rev-vdW-DF2 gives ordered Sn0.5Si0.5SSe [P2/m] (at the lattice parameters of SnGeS2Se2) (remark: without LO-TO splitting) a highest zone-center phonon of 397 cm-1.
rev-vdW-DF2 gives ordered Sn0.5Ge0.5O [P4/nmm] ((001)-plane biaxial strain: -3%) (remark: without LO-TO splitting) a highest zone-center phonon of 552 cm-1.
DFT (PBE) predicts that ordered Ga0.75Al0.25N [Cmmm] (at the lattice parameters of Sc3AlN4) (remark: without LO-TO splitting) has a highest zone-center phonon of 517 cm-1.
GFN1-xTB (tight binding) gives α-titanium (+2.25% axial strain in the [0001] direction) (remark: without LO-TO splitting) a highest zone-center phonon of 296 cm-1.
MACE-MPA-0+D3(BJ) (machine-learned potential) gives ordered Mg0.5Zn0.5Sc2O4 [F-43m] (remark: without LO-TO splitting) a highest zone-center phonon of 604 cm-1.
r2SCAN meta-GGA predicts that vanadium monoboride [Fm-3m] (remark: without LO-TO splitting) has a highest zone-center phonon of 635 cm-1.
DFT (PBE) predicts that silver(I) selenide [I4/mmm] ((001)-plane biaxial strain: +0.5%) (remark: without LO-TO splitting) has a highest zone-center phonon of 71 cm-1.
DFT (PBE) gives HfWO4 [P4/mmm] (remark: without LO-TO splitting) a highest zone-center phonon of 632 cm-1.